DFT results

| Compound | System | Method | Remark | Result |
|---|---|---|---|---|
| NH2/NH-terminated amorphous Si3N4 (4.3 NH2/nm², 4.3 NH/nm²) | tricarbonyl(cycloheptatriene)molybdenum adsorbed on a full inhibitor layer of butanal (bound by butanal → C4H8O*; 0.9 per nm²), in-plane cell area 1.16 nm² | r2SCAN+rVV10 | one patch of a glass that a learned potential made; the slab has a lower form | minimum H(molecule)–N(surface) distance 2.44 Å; vertical distance of the precursor's Mo above the undisturbed layer's highest heavy atom -1.2 Å; net Bader charge on the adsorbed molecule -0.03 e |
| AlN(0001) with 3/4 ML NH2 and 1/4 ML NH3 on the top-layer Al atoms | bis(cyclopentadienyl)dimethylhafnium adsorbed, in-plane cell area 1.00 nm² | r2SCAN+rVV10 | the polar slab has an unscreened field | minimum H(molecule)–N(surface) distance 2.58 Å; net Bader charge on the adsorbed molecule -0.02 e |